DFT results

| crystal | system | functional | d(Ni–O_ligand) [Å] | shortest Ni–Ow bond distance [Å] | maximum Ni–O(water) bond length [Å] |
|---|---|---|---|---|---|
| [Ni(HO2)(H2O)5]⁺(aq) | octahedral, triplet, ligand bound by 1 O, protonated at O; ligand, in any protonation state: peroxide | B3LYP-D4/C-PCM with no outer waters | 1.998 | 2.103 | 2.119 |
| aqueous [Ni(H2PO2)(H2O)5]⁺ | octahedral, triplet, ligand bound by 1 O; ligand, in any protonation state: hypophosphite | B3LYP-D4/C-PCM with no outer waters | 2.042 | 2.090 | 2.104 |